Crystal	Case	Theory	Remark	Nb solution energy with monoclinic NbON as source and monoclinic HfO2 as sink [eV per Nb]	Absolute change in vacuum-level offset upon doping [eV]
slab model of the orthorhombic Pca21 HfO2 (100) surface (free-standing, 6 cation layers)	polar axis c, 1×2 cell, bare, doped with 1 Nb for Hf and 1 N for O per 51 Å² cell, dopants in the middle layers	LDA on r2SCAN+rVV10 geometries	not checked against measurements; the doped film is only metastable	0.635	0.11